DFT results

PW91 predicts that VIr$_2$NiSi$_4$ [P4/mmm] has a calculated bandgap of 0.0 eV. PBE predicts that Ge3Si3N8 [P-6] has a calculated direct gap E$_g$,dir of 3.247 eV.